| crystal | symmetry | theory | result |
|---|---|---|---|
| Sc3As2 | Pnma | r2SCAN | Drude plasma frequency 1.79 eV; √⟨v_F²⟩ 2.07 ×10⁵ m/s; λ × ρ0 33.5 ×10⁻¹⁶ Ω m²; minimum plasma frequency 1.09 eV; maximum plasma frequency 2.56 eV; product of resistivity and electron mean free path along the most favourable axis 17.1 ×10⁻¹⁶ Ω m² |
| CrRuZn | I4mm | r2SCAN | 450 nm reflectance 60 %; 550 nm reflectance 59 %; 633 nm reflectance 58 %; 650 nm reflectance 57 % |